orthorhombic AgCaFS (Pccm, #49) was studied in HSE06 hybrid DFT, where its calculated minimum direct band gap equals 3.03 eV and its calculated band gap with SOC equals 3.01 eV.
Within HSE06 hybrid DFT, rhombohedral MoS$_{3}$Y (R$\bar{3}$, #148) is found to have a calculated minimum direct band gap of 2.11 eV and a calculated band gap with SOC of 2.10 eV.
In experiments on Ga2O3 (monoclinic, C2/m), the band gap is 4.9 eV. In experiments on Ga2O3 (β, C2/m), the smallest direct gap is 4.9 eV (ARPES). Within HSE06 hybrid DFT, hexagonal gallia (P6$_{3}$/mmc, #194) is found to have a calculated minimum direct band gap of 3.94 eV and a calculated band gap with SOC of 3.94 eV.
Within HSE06 hybrid DFT, tetragonal ClMgSbSr (P4/nmm, #129) is found to have a calculated minimum direct band gap of 1.82 eV.
Within r2SCAN meta-GGA, monoclinic BeNa$_{2}$Se$_{4}$Si (C2/c, #15) is found to have a calculated minimum direct band gap of 2.40 eV.
Within HSE06 hybrid DFT, hexagonal AlLa$_{3}$S$_{6}$SeZn (P6$_{3}$, #173) is found to have a calculated minimum direct band gap of 2.86 eV and a calculated band gap with SOC of 2.61 eV.
Within HSE06 hybrid DFT, monoclinic Be$_{2}$HgS$_{5}$Zn$_{2}$ (P2/c, #13) is found to have a calculated minimum direct band gap of 3.09 eV.
monoclinic ordered In$_{0.5}$Al$_{0.5}$I$_{2}$ (P2$_{1}$/m, #11) was studied in HSE06 hybrid DFT, where its calculated minimum direct band gap equals 3.45 eV and its calculated band gap with SOC equals 3.33 eV.